At the r2SCAN level, tetragonal BaUON$_2$ [P4/mmm] shows a r2SCAN band gap before spin-orbit correction of 0.72 eV.
At the r2SCAN level, trigonal CaI$_2$·6H$_2$O [P321] shows a r2SCAN band gap before spin-orbit correction of 3.77 eV.
At the r2SCAN level, monoclinic Cs$_2$TlInCl$_4$ [P2/m] shows a r2SCAN band gap before spin-orbit correction of 3.05 eV.
According to r2SCAN, CsRb3Zn2Pb2 [Pm] has a r2SCAN band gap before spin-orbit correction of 0.52 eV.
At the r2SCAN level, monoclinic Tl$_2$H$_2$S [C2/m] shows a r2SCAN band gap before spin-orbit correction of 1.34 eV.
At the r2SCAN level, rhombohedral Ba$_4$PtO$_6$ [R$\bar{3}$c] shows a r2SCAN band gap before spin-orbit correction of 2.21 eV.
According to r2SCAN, BaSbO2I [Cmcm] has a r2SCAN band gap before spin-orbit correction of 3.01 eV.
According to r2SCAN, C14H6AgN7O3 [Cm, No. 8] has a r2SCAN band gap before spin-orbit correction of 1.58 eV.
At the r2SCAN level, trigonal MgCd$_2$O$_3$ [P$\bar{3}$m1] shows a r2SCAN band gap before spin-orbit correction of 1.25 eV.
According to r2SCAN, C12H17NO4 [P-1] has a r2SCAN band gap before spin-orbit correction of 2.49 eV.
According to r2SCAN, trigonal Y$_2$H$_2$IBr$_3$ [P3m1] has a r2SCAN band gap before spin-orbit correction of 3.55 eV.
According to r2SCAN, triclinic C$_{25}$H$_{25}$BrO$_5$ [P1] has a r2SCAN band gap before spin-orbit correction of 3.37 eV.
At the r2SCAN level, trigonal Fr$_3$Cl$_2$F [P$\bar{3}$m1] shows a r2SCAN band gap before spin-orbit correction of 4.99 eV.
At the r2SCAN level, monoclinic RbAg$_3$SeS [C2/m] shows a r2SCAN band gap before spin-orbit correction of 0.43 eV.
According to r2SCAN, rhombohedral CsTl$_2$Sc$_3$F$_{12}$ [R$\bar{3}$m] has a r2SCAN band gap before spin-orbit correction of 5.79 eV.
At the r2SCAN level, RbNaZrCl6 [P-31c] shows a r2SCAN band gap before spin-orbit correction of 4.27 eV.